DFT results

HSE06 hybrid DFT run on SiTi3 in Cmcm, no. 63 finished: calculated band gap = 0.0 eV
HSE06 hybrid DFT run on Tl2NbO3F in I4mm finished: calculated smallest direct gap = 3.746 eV, hole mass (harmonic mean over directions) = 0.833 m_e